Simulation summary

Compound & System & Method & Remark & Result \\
\hline
Ga2O3 in the amorphous state & O atom (bonded to 3 Ga at 1.83 to 1.89 Å), defect-free, quenched sample 5 & r2SCAN with semicore states & such values missed their lab check; a learned potential made the glass & ¹⁷O quadrupolar coupling constant C_Q 4.31 MHz \\
α-alumina & Ca_{Al}–Zr_{Al} center, charge +2, spin 1, about C1 symmetry, nucleus: Al with 6 O at 1.79 to 2.16 Å, 2.16 Å from the atom with the most spin & r2SCAN on HSE06 geometries & the isotropic part lacks core polarization & isotropic component of the aluminum-27 hyperfine interaction -9.38 MHz; ²⁷Al anisotropic hyperfine constant b (A∥ = a + 2b) 0.16 MHz \\
splitting of the cyclic adsorbate CH2CH2CHCHCH into adsorbed CpH and one hydrogen adatom on the aluminum-terminated (100) facet of NiAl & - & harmonic transition-state theory on rev-vdW-DF2 & this method missed its lab check on barriers; the barrier may be too low, as DFT didn't follow the whole path & 200 °C forward rate constant, log10(k/s⁻¹) 5.4; 300 °C forward rate constant, log10(k/s⁻¹) 6.8; 400 °C forward rate constant, log10(k/s⁻¹) 7.8; common logarithm of the rate constant of the back reaction in s⁻¹ per site, at 300 °C and unit coverages 2.2 \\
the gas-phase protolysis Hf(N(CH3)2)4 + (CH3)3CNH2 → Hf((CH3)3CNH)(N(CH3)2)3 + HN(CH3)2 & - & r2SCAN-D4//ωB97X-D3(BJ) & the same calculation in ωB97M-V missed its lab check on transition metals' reaction enthalpies & enthalpy of reaction at 298 K -0.8 kJ/mol \\
GaF3 (amorphous) & ligand transfer F* + Si(CH3)4 → CH3* + SiF(CH3)3, which hands CH3 to a top Ga atom (originally bonded to 5 F), 1.39 nm² cell & r2SCAN+rVV10 & not checked against measurements; one site of one small amorphous model; the product has a lower form & E_rxn, isolated reactants to isolated products 0.38 eV; energy of the desorbed gaseous product relative to its adsorbed state 1.40 eV \\
reaction Cu(P(CH3)3)(Cp)* → Cu(Cp)* + P(CH3)3* on Al-terminated θ-CuAl2(001) precovered with 21.9 Cu per nm² & 1.83 nm² cell & harmonic transition-state theory on rev-vdW-DF2 & this method missed its lab check on clean surfaces' barriers; an adsorbate's ring lies on the surface, and has nearly left its metal; it may split as it lands; the layer has a lower arrangement that the search missed; the layer is metastable; may be too fast, as any rise to the separated fragments isn't counted & 200 °C forward rate constant, log10(k/s⁻¹) 10.4; 300 °C forward rate constant, log10(k/s⁻¹) 10.7; 400 °C forward rate constant, log10(k/s⁻¹) 10.9 \\
Ge(110) surface covered with adsorbed hydrogen & reaction Cl(g) + H* → HCl(g) (abstraction by a radical) at a surface Ge atom, 1.36 nm² cell & r2SCAN+rVV10 & this method missed its lab check on barriers; no saddle was found & forward barrier from the beginning of the reaction path 0.00 eV; overall energy barrier including desorption (largest rise from any state to a later one) 0.22 eV \\
CH3CHI on Cl/Rh(111) at an Cl precoverage of 6.0 atoms/nm² & 1.01 nm² cell & RPBE//rev-vdW-DF2 & the same calculation in rev-vdW-DF2 missed its lab check on clean surfaces & energy of formation from CH4(g), HI(g) and H2(g) 2.51 eV \\
surface formed when 15.6 F atoms per nm² are added to clean Ge(100) with p(2×2) dimer buckling & recoil ejection of F from the surface, kick along the outward normal to the F atom, which has 1 F-Ge bond to the surface and is outermost, 1.28 nm² cell at 0 K, one trajectory after a recoil of 6.694 eV & r2SCAN molecular dynamics & - & out-of-plane kinetic energy of the fluorine atom at 6.74 fs 5.45 eV; out-of-plane kinetic energy of the fluorine atom at 14.52 fs 3.64 eV; out-of-plane kinetic energy of the fluorine atom at 23.94 fs 2.28 eV; out-of-plane kinetic energy of the fluorine atom at 35.11 fs 1.55 eV; out-of-plane kinetic energy of the fluorine atom at 47.77 fs 1.17 eV; out-of-plane kinetic energy of the fluorine atom at 63.93 fs 0.94 eV \\
InGaZnO4 in the amorphous state & metal with a share of the trapped electrons at an O vacancy holding one H (charge -1; with two electrons trapped on metals) & r2SCAN ΔSCF & not checked against measurements; a learned potential made the glass; some sites may ionize in a larger cell; some sites include a lasting rearrangement of the glass; most sites are probably less stable than at charge +1 & Zn 2p binding energy shift scatter (1σ, 27 sites where the selected atom is Zn) 0.32 eV \\
BAs (F-43m) with C on 3.12% of the As sites (1.1×10²¹ cm⁻³) & periodic array of neutral dopants, at the undoped r2SCAN lattice, no spin-orbit coupling & LAK on r2SCAN geometries & the same calculation in HSE06 missed its lab check & m*h,opt 0.362 m_0; bare plasma energy 2.08 eV \\
Pt(CH3)(CO)2* → Pt(CH3)(CO)* + CO* on Pt(111) & - & rev-vdW-DF2 & this method missed its lab check; a ligand is bound by another atom than usual & activation barrier relative to the adsorbed reactant 0.12 eV \\